crystal  symmetry  case  theory  remark  substitution energy [eV]
TaNb2VN4  P-6m2  titanium incorporated on the vanadium sublattice, 1 out of 4  r2SCAN+rVV10  -  -0.91
In2Al6As3Sb5  R3m  germanium incorporated on the antimony sublattice (site 5 of 5), 1 out of 15  DFT-PBEsol  doubtful: it relaxed to a cell whose proportions differ from the given one's by over 8%  0.70